First-principles data

clean (010) face of orthorhombic NiSi (Pnma, shortest axis b), surface Ni atom (bonded to 4 Si, and to Cl of the adsorbate; 0.3 Å above the adsorbate-free surface's top heavy atom; one of 2 alike) beside reacted SnCl4 (split into Cl2Sn (on Ni and Si) and 2 × Cl (on Si)), at a coverage of 0.89/nm² by PBEsol ΔSCF on r²SCAN+rVV10 geometries (remark: its lab check passed, but had no case like this; the thin slab distorts; the surface is metastable, as it has a lower form; its calibration, in a metal, may not carry over; other products may be lower) -> EB(Ni 2p3/2) (EF = 0, calibrated to one experimental line) 852.79 eV
clean NiAl(110), surface Ni atom (bonded to 6 Al and 4 Ni, and to Cl of the adsorbate; 0.2 Å below the adsorbate-free surface's top heavy atom; one of 2 alike) beside reacted MoOCl4 (split into Cl3MoO (on Al and Ni) and Cl (on Al and Ni)), at a coverage of 1.08/nm² by r²SCAN ΔSCF on r²SCAN+rVV10 geometries (remark: its lab check passed, but had no case like this; other products may be lower) -> EB(Ni 2p3/2) (EF = 0, calibrated to one experimental line) 852.44 eV, Ni 2p3/2 BE shift from the substrate signal -0.44 eV, initial-state component of the Ni 2p3/2 binding energy shift with respect to the substrate line -0.53 eV, Ni 2p3/2 final-state shift vs. the substrate line 0.09 eV